Crystal  Space group  Case  Method  Remark  out-of-plane strain normal to (110) [%]
Ge3 Pb1  #115  -1% biaxial strain parallel to (110)  r2SCAN  -  0.868
Au3 Cu1 La2 Sn4  #115  +1.6% biaxial strain parallel to (110)  r2SCAN  -  -1.547
Cu1 Ti3  #221  -1% biaxial strain parallel to (110)  PBEsol  doubtful  1.451
Ge2 Mo1 V2  #127  -1% biaxial strain parallel to (110)  r2SCAN  -  0.845
D022 NbPd₃  #139  -3% biaxial strain parallel to (110)  r2SCAN  -  2.936